Simulation summary

HfO2 [Pca21], C on O's site next to Ta on Hf's site, in its lowest form at each charge
functional: r2SCAN
remark: not checked against measurements
lowest eigenvalue of the elastic dipole tensor in charge state -3, with the Fermi level at the VBM (positive for lattice expansion): 8.4 eV
middle principal elastic dipole moment at charge -3, Fermi level at VBM (sign convention: positive expands the crystal): 12.0 eV
largest elastic dipole eigenvalue at charge -3, Fermi energy at the valence-band maximum (positive if the lattice expands): 24.6 eV

amorphous In-Zn oxide (In:Zn = 1:2), Zn atom (bonded to 4 O at 1.96 to 2.05 Å), defect-free, quenched sample 3
functional: r²SCAN with semicore states
remark: such values missed their lab check; a learned potential made the glass
⁶⁷Zn quadrupolar coupling constant C_Q: 12.3 MHz

amorphous multicomponent oxide with In, Ga and Zn cations in a mole ratio of 1:3:6, O atom (bonded to 1 Ga and 3 Zn; 2.67 Å from the defect) at an O vacancy (charge 0; the missing O was bonded to 4 Zn; nearest metals Zn at 1.6 Å, Zn at 1.8 Å, Zn at 1.8 Å, Zn at 2.9 Å and Zn at 3.1 Å)
functional: LAK on r²SCAN geometries
remark: such values missed their lab check; a learned potential made the glass
¹⁷O NMR quadrupolar coupling parameter C_Q: -2.84 MHz

adsorbate-free Mo(110) surface, ordered monolayer of the phosphonic acid C7H9O3P (R-PO(OH)2 → RPO3H* + ½ H2, R = benzyl), 2-molecule cell, 4.09 molecules/nm²
functional: rev-vdW-DF2
remark: this kind of calculation missed its lab check; such changes were mostly too negative
work function change upon coating: -1.80 eV

diamond-cubic Ge [Fd-3m], Bi on Ge's site next to Ga on Ge's site, in its lowest form at each charge
functional: DD-r²SCAN
principal value of the isotropic elastic dipole tensor, P, for q = 0 (positive = expansive): 7.6 eV

adsorbed In monomer on ML 1T-PtSe2
functional: r²SCAN+rVV10
remark: this method missed its lab check on barriers; may depend on the cell and k-mesh
lowest-barrier direction's hop activation energy: 0.163 eV

a shorted capacitor of polar (Pca21) HfO2 (001) between N-ended ZrN(111) electrodes, 8 cation planes thick, rock-salt ZrN strained to fit the film, abrupt single-domain model, polarization counted from cubic fluorite
functional: r²SCAN+rVV10
remark: this method missed its lab check; the electrode is strained by up to 6.9%; an electrode reconstructed; includes any change in the interface's bonding
n-type SBH difference between polarization states (away from minus toward the electrode): -1.52 eV
λ_eff: -0.095 angstrom

rhombohedral GeTe [R3m, #160], polar rhombohedral structure, in biaxial tension in (10-10), equal strains in the plane, free along its normal
functional: r2SCAN
remark: past the first instability in r2SCAN
lowest phonon frequency at 6% biaxial strain (small-supercell wavevectors, translational modes excluded, negative if imaginary): 1.21 THz
lowest phonon frequency at 8% biaxial strain (small-supercell wavevectors, translational modes excluded, negative if imaginary): 1.11 THz
lowest phonon frequency at 14% biaxial strain (small-supercell wavevectors, translational modes excluded, negative if imaginary): 0.48 THz